Compound & Space group & Case & Method & Remark & Substitution energy [eV] \\
\hline
C4 Si1 Ta4 Ti3 & P3m1, No. 156 & Mo$_{\mathrm{Ta}}$ (site 1 of 4), 1 in every 16 substituted & r2SCAN+SOC & doubtful: it includes the strain energy of another functional's geometry & 0.38 \\
Ba2 In1 O6 W1 & Fm$\bar{3}$m, No. 225 & Ca$_{\mathrm{Ba}}$, 1 in every 8 substituted & DFT-PBEsol & - & 0.90 \\
As2 Ga1 In2 Sb1 & Pmm2, No. 25 & Si$_{\mathrm{Ga}}$ (next to 4 As), 1 in every 4 substituted & DFT (LDA) & doubtful & 1.08 \\
orthorhombic perovskite calcium titanate & - & Pb$_{\mathrm{Ti}}$, 1 in every 8 substituted & MACE-MPA-0 (machine-learned potential) & - & 7.55 \\
beta-molybdenum disilicide & - & Sn$_{\mathrm{Si}}$, 1 in every 18 substituted & DFT-HSE06 & doubtful: it includes the strain energy of another functional's geometry & 2.19 \\
F6 Mg1 Na1 Rb2 & I4/mmm, No. 139 & Ba$_{\mathrm{Rb}}$, 1 in every 6 substituted & r2SCAN+D4 & doubtful: it includes the strain energy of another functional's geometry & -7.16 \\
wolframite-type MgWO4 & P2/c & Ge substituting for W, 1 in 8 & DFT-PBEsol & doubtful: two programs disagree under PBEsol & 6.65 \\
Ga1 Hf1 V1 & Imma, No. 74 & Ti$_{\mathrm{V}}$, 1 in every 12 substituted & PET-OMat-S (machine-learned potential) & - & -0.10 \\
Ga1 In3 P1 Sb3 & R3m, No. 160 & Te$_{\mathrm{P}}$, 1 in every 4 substituted & mBEEF & doubtful: it includes the strain energy of another functional's geometry & 0.01 \\
ordered Mg$_{0.75}$Hg$_{0.25}$Te & P$\bar{4}$3m, No. 215 & Se$_{\mathrm{Te}}$, 1 in every 16 substituted & r2SCAN+SOC & doubtful: it includes the strain energy of another functional's geometry & -0.57 \\
chalcopyrite cadmium tin arsenide & - & S$_{\mathrm{As}}$, 1 in every 20 substituted & DFT-r2SCAN & doubtful & -0.24 \\
kesterite CZTS & - & Y$_{\mathrm{Sn}}$, 1 in every 4 substituted & DFT-HSE06 & doubtful: it includes the strain energy of another functional's geometry & -2.53 \\
YGeS & I4/mmm & Bi substituting for Ge, 1 in 10 & DFT-PBEsol & doubtful & -0.05 \\
Sr2Ag5Al3 & C222 & Cd substituting for Ag (site 4 of 4), 1 in 15 & mBEEF & doubtful: it includes the strain energy of another functional's geometry & -0.03 \\
ordered Ba$_{0.25}$Ca$_{0.75}$Al$_2$ & Cm, No. 8 & Zn$_{\mathrm{Al}}$ (site 2 of 4), 1 in every 24 substituted & SG4 & doubtful: it includes the strain energy of another functional's geometry & 0.17 \\
ilmenite cadmium metastannate & - & Lu$_{\mathrm{Sn}}$, 1 in every 8 substituted & WC & doubtful: it includes the strain energy of another functional's geometry & -2.87 \\